Calculated properties

gaseous NHCl2, name: dichloroamine by binary-encounter-Bethe (BEB) theory on G0W0 levels//ωB97X-D3(BJ) (remark: not checked against measurements) -> total cross section for ionization by electron impact at 100 eV 8.72 Å², total cross section for ionization by electron impact at 200 eV 6.85 Å², total cross section for ionization by electron impact at 500 eV 3.98 Å², total cross section for ionization by electron impact at 1000 eV 2.39 Å²